Calculated properties

Formula, Case, Method, Remark, Result
hexagonal InN (P63mc) with S substituting for 6.25% of the N atoms (2.0×10²¹ cm⁻³), "neutral dopants in a periodic supercell, undoped r2SCAN lattice parameters, without SOC", LAK on r²SCAN geometries, the same calculation in HSE06 missed its lab check, Fermi level relative to the valence band maximum 2.355 eV; increase in the optical absorption threshold energy 2.267 eV; m*_opt (electrons) 0.559 m_e; intraband plasma frequency 2.22 eV
ZnTe (F-43m) with Br on 6.25% of the Te sites (1.1×10²¹ cm⁻³), "periodic array of neutral dopants, at the undoped r2SCAN+rVV10 lattice, no spin-orbit coupling", r²SCAN, the same calculation in HSE06 missed its lab check; the band is ill-defined at some k-points; the Fermi level is uncertain; the sampled k-points may miss some valleys, Fermi level relative to the valence band maximum 2.430 eV; increase in the optical absorption threshold energy 0.654 eV
F-43m phase of AlAs with Si-for-Al substitution at 6.25% of the Al positions (doping level 1.4×10²¹ cm⁻³), "neutral dopants in a periodic supercell, undoped r2SCAN lattice parameters, without SOC", r²SCAN, the same calculation in HSE06 missed its lab check; the Fermi level is uncertain, Fermi level relative to the valence band maximum 2.176 eV
β-Ga₂O₃ (space group C2/m) doped with 1.6×10²¹ cm⁻³ Ta (4.17% substitution on the Ga sublattice), "uncharged dopants in a regular array, each next to 6 oxygen atoms, r2SCAN lattice as before doping, mirror-only site symmetry, SOC ignored", r²SCAN, the same calculation in HSE06 missed its lab check, Fermi level relative to the valence band maximum 4.391 eV; increase in the optical absorption threshold energy 1.438 eV; m*_opt (electrons) 0.503 m_e; intraband plasma frequency 2.09 eV